| Crystal | Symmetry | Theory | Result |
|---|---|---|---|
| Ag8Sb5As3S16 | P1 | DFT (r2SCAN) | electrons per atom (filled shells, Ag 4d) 9.9; band centre from the valence band top (filled shells, Ag 4d) -3.18 eV; electrons per atom (filled shells, Sb 5s) 1.8; band centre from the valence band top (filled shells, Sb 5s) -8.67 eV; electrons per atom (filled shells, Sb 5p) 2.4; electrons per atom (filled shells, As 4s) 1.8 |
| CdSe2O5 | C2/c | r²SCAN shifted to the HSE06 gap | refractive index at long wavelengths 1.91; electronic permittivity 3.65; refractive index at 589 nm 1.95; birefringence at long wavelengths 0.224; birefringence at 589 nm 0.254; Abbe number 28 |
| HfBe2 | P6/mmm | DFT (r2SCAN) | interband ε2 (0.5 eV) 13; interband ε2 (0.75 eV) 12; interband ε2 (1 eV) 21; interband ε2 (1.25 eV) 32; interband ε2 (1.5 eV) 24; interband ε2 (2 eV) 12 |
| Mg5TaIr6 | Immm | DFT (r2SCAN) | absorption of a small sphere in water (400 to 700 nm) 16 μm²/μm³; absorption of a small sphere in water (700 to 1350 nm) 6.6 μm²/μm³ |
| Ti2Pt9Ge | P4/mmm | DFT (r2SCAN) | states at the Fermi level 0.30 per eV per atom |
| La2OsPtP2O2 | P-4m2 | hybrid DFT (HSE06) | calculated band gap with spin-orbit coupling 0.00 eV |
| CaCdAsH | R-3m | DFT (r2SCAN) | volume 20.1 Å³ per atom |
| CsTlCaCl6 | P312 | r²SCAN+rVV10 | formation energy -1.88 eV per atom |
| Mg3RhZn8 | R3m | DFT (r2SCAN) | electrons per atom (filled shells, Rh 4d) 8.8; band centre from the Fermi level (filled shells, Rh 4d) -2.09 eV; electrons per atom (filled shells, Zn 3d) 10; band centre from the Fermi level (filled shells, Zn 3d) -8.02 eV |
| Rb2TlLaBr6 | P21/c | r²SCAN+rVV10 | electrons per atom (filled shells, La 4f) 0.2; band centre from the valence band top (filled shells, La 4f) -1.07 eV; electrons per atom (filled shells, Br 4p) 5.5; band centre from the valence band top (filled shells, Br 4p) -1.39 eV |
| Ti2FeAl3 | P63/mmc | DFT (r2SCAN) | nearest neighbours (Fe–Al) 2.50 Å; nearest neighbours (Ti–Al) 2.89 Å |
| ZrCu2Zn20 | Fd-3m | DFT (r2SCAN) | states at the Fermi level per eV per atom of its element (Zr 4d) 1.48; states at the Fermi level per eV per atom of its element (Cu 3d) 0.091; states at the Fermi level per eV per atom of its element (Zn 3d) 0.008 |